Computed values

[r2SCAN meta-GGA] amorphous InGaZnO₄ quenched at 270 K/ps, In atom (bonded to 5 O; to 6 O without the defect; 2.73 Å from the defect) at an O vacancy (charge 0; the missing O was bonded to 2 In, 1 Ga and 1 Zn; nearest metals Zn at 1.8 Å, In at 1.9 Å, In at 2.7 Å, Ga at 3.3 Å and Ga at 3.5 Å) (remark: such values missed their lab check, which had only other elements; a learned potential made the glass; includes a lasting rearrangement of the glass): quadrupole coupling C_Q of ¹¹⁵In = -142 MHz, field-gradient asymmetry η = 0.81
[r2SCAN meta-GGA] amorphous In-Ga-Zn oxide (In:Ga:Zn = 5:1:3), In atom (bonded to 6 O; 3.67 Å from the defect) at interstitial H (charge -1; as H on metal; nearest metals Zn at 1.7 Å, In at 1.9 Å, In at 2.9 Å, Zn at 3.1 Å and In at 3.5 Å) (remark: such values missed their lab check, which had only other elements; a learned potential made the glass; usually not the lowest form at this charge; includes a lasting rearrangement of the glass): quadrupole coupling C_Q of ¹¹⁵In = -117 MHz, field-gradient asymmetry η = 0.40
[r2SCAN meta-GGA] amorphous mixed oxide of indium, gallium and zinc in the atomic proportions 3:1:2, In atom (bonded to 5 O at 2.04 to 2.26 Å), pristine, quenched model 6 (remark: such values missed their lab check, which had only other elements; a learned potential made the glass): quadrupole coupling C_Q of ¹¹⁵In = 163 MHz, field-gradient asymmetry η = 0.69
[r2SCAN with semicore states] In-Ga-O in the amorphous phase (In:Ga at. ratio 3:1), In atom (bonded to 6 O at 2.11 to 2.45 Å), pristine, quenched model 4 (remark: such values missed their lab check, which had only other elements; a learned potential made the glass): quadrupole coupling C_Q of ¹¹⁵In = -139 MHz
[r2SCAN meta-GGA] amorphous In-Ga-Zn oxide (In:Ga:Zn = 4:2:3), In atom (bonded to 5 O and 1 H; to 6 O without the defect; 2.05 Å from the defect) at an O vacancy holding one H (charge +1; as H on metal; the missing O was bonded to 3 In; nearest metals In at 2.0 Å, In at 2.2 Å, In at 2.2 Å, Ga at 3.0 Å and Zn at 3.1 Å) (remark: such values missed their lab check, which had only other elements; a learned potential made the glass): quadrupole coupling C_Q of ¹¹⁵In = -288 MHz, field-gradient asymmetry η = 0.34
[r2SCAN meta-GGA] In-Ga-O in the amorphous phase (In:Ga at. ratio 1:1), In atom (bonded to 4 O; to 5 O without the defect; 2.72 Å from the defect) at an O vacancy (charge +2; the missing O was bonded to 2 In and 1 Ga; nearest metals In at 2.1 Å, In at 2.7 Å, Ga at 3.0 Å, Ga at 3.1 Å and Ga at 3.2 Å) (remark: such values missed their lab check, which had only other elements; a learned potential made the glass; includes a lasting rearrangement of the glass; the sign means little, as η is near 1): quadrupole coupling C_Q of ¹¹⁵In = -244 MHz, field-gradient asymmetry η = 0.97
[r2SCAN with semicore states] amorphous In-Zn oxide (In:Zn = 5:1), In atom (bonded to 5 O at 2.05 to 2.18 Å), defect-free, quenched sample 2 (remark: such values missed their lab check, which had only other elements; a learned potential made the glass): quadrupole coupling C_Q of ¹¹⁵In = 218 MHz
[LAK on r2SCAN geometries] amorphous mixed oxide of indium, gallium and zinc in the atomic proportions 3:1:1, In atom (with a share of the trapped electrons; neighbours O at 2.16, 2.19, 2.29 and 2.33 Å; nearest metal In at 2.81 Å; 3.61 Å from the defect) at interstitial H (charge -1; as a hydroxyl; nearest metals In at 2.5 Å, Zn at 2.7 Å, In at 2.7 Å, In at 2.8 Å and In at 3.1 Å) (remark: such values missed their lab check, which had only other elements; a learned potential made the glass; it may ionize in a larger cell; metals trap two of the electrons, and in HSE06 such forms are almost never as stable as charge +1; includes a lasting rearrangement of the glass): quadrupole coupling C_Q of ¹¹⁵In = -194 MHz, field-gradient asymmetry η = 0.79
[LAK on r2SCAN geometries] amorphous In-Ga-Zn oxide (In:Ga:Zn = 2:2:1), In atom (bonded to 6 O; 2.86 Å from the defect) at interstitial H (charge -1; as a hydroxyl; nearest metals Ga at 2.3 Å, In at 2.6 Å, In at 2.7 Å, Ga at 2.7 Å and In at 2.9 Å) (remark: such values missed their lab check, which had only other elements; a learned potential made the glass; the structure isn't a minimum in HSE06; metals trap two of the electrons, and in HSE06 such forms are almost never as stable as charge +1; the sign means little, as η is near 1): quadrupole coupling C_Q of ¹¹⁵In = 119 MHz
[r2SCAN with semicore states] amorphous In-Zn oxide (In:Zn = 1:2), In atom (bonded to 6 O at 2.11 to 2.36 Å), defect-free, quenched sample 1 (remark: such values missed their lab check, which had only other elements; a learned potential made the glass): quadrupole coupling C_Q of ¹¹⁵In = 288 MHz
[HSE06 on r2SCAN geometries] amorphous mixed oxide of indium, gallium and zinc in the atomic proportions 10:1:1, In atom (bonded to 5 O; 2.75 Å from the defect) at interstitial H (charge +1; as a hydroxyl; nearest metals In at 2.7 Å, In at 2.7 Å, In at 2.8 Å, In at 2.8 Å and In at 2.9 Å) (remark: such values missed their lab check, which had only other elements; a learned potential made the glass): quadrupole coupling C_Q of ¹¹⁵In = 171 MHz
[HSE06 on r2SCAN geometries] amorphous In-Ga-Zn oxide (In:Ga:Zn = 3:2:1), In atom (bonded to 5 O; 3.75 Å from the defect) at interstitial H (charge -1; as a hydroxyl; nearest metals In at 2.6 Å, In at 2.7 Å, In at 2.9 Å, In at 2.9 Å and Ga at 3.2 Å) (remark: such values missed their lab check, which had only other elements; a learned potential made the glass; it may ionize in a larger cell; metals trap two of the electrons, and in HSE06 such forms are almost never as stable as charge +1): quadrupole coupling C_Q of ¹¹⁵In = -363 MHz
[r2SCAN meta-GGA] amorphous mixed oxide of indium, gallium and zinc in the atomic proportions 1:1:4, In atom (bonded to 5 O; 3.79 Å from the defect) at an O vacancy holding one H (charge -1; as H on metal; the missing O was bonded to 2 Ga and 1 Zn; nearest metals Ga at 1.8 Å, Zn at 1.9 Å, Ga at 2.7 Å, Ga at 3.1 Å and Ga at 3.4 Å) (remark: such values missed their lab check, which had only other elements; a learned potential made the glass; it may ionize in a larger cell; metals trap two of the electrons, and in HSE06 such forms are almost never as stable as charge +1): quadrupole coupling C_Q of ¹¹⁵In = 213 MHz, field-gradient asymmetry η = 0.12
[r2SCAN meta-GGA] amorphous In-Zn oxide (In:Zn = 1:3), In atom (bonded to 4 O; to 5 O without the defect; 2.45 Å from the defect) at an O vacancy (charge +2; the missing O was bonded to 4 In; nearest metals In at 2.2 Å, In at 2.5 Å, In at 2.6 Å, In at 2.6 Å and Zn at 2.9 Å) (remark: such values missed their lab check, which had only other elements; a learned potential made the glass): quadrupole coupling C_Q of ¹¹⁵In = 120 MHz, field-gradient asymmetry η = 0.74
[HSE06 on r2SCAN geometries] amorphous In-Ga-Zn oxide (In:Ga:Zn = 5:1:6), In atom (bonded to 6 O; 3.94 Å from the defect) at an O vacancy (charge 0; the missing O was bonded to 3 In and 1 Zn; nearest metals In at 1.5 Å, Zn at 1.8 Å, In at 2.3 Å, In at 2.9 Å and Zn at 3.3 Å) (remark: such values missed their lab check, which had only other elements; a learned potential made the glass): quadrupole coupling C_Q of ¹¹⁵In = -94 MHz
[r2SCAN with semicore states] amorphous mixed oxide of indium, gallium and zinc in the atomic proportions 1:2:1, In atom (bonded to 6 O at 2.06 to 2.61 Å), pristine, quenched model 1 (remark: such values missed their lab check, which had only other elements; a learned potential made the glass): quadrupole coupling C_Q of ¹¹⁵In = 248 MHz